Simulation summary

PBEsol gives Ga2AlN3 (P6_3mc) a formation energy of -0.92 eV per atom.